DFT results

Compound & System & Theory & Remark & in-plane strain ε∥ applied via the basal lattice parameter (> 0 for tension) [%] & in-plane misfit strain from the c lattice constant (tensile positive) [%] \\
\hline
rutile TiO2 with 1 Ti replaced by Mg and 1 oxygen vacancy in a supercell of 8 formula units & lowest-energy arrangement considered, (110) film with in-plane lattice parameters fixed to those of MoO2, SG P1 & r²SCAN+rVV10 & not checked against measurements; for one orientation of the dopants; the film keeps a shear from its dopants' order & 5.43 & -6.75 \\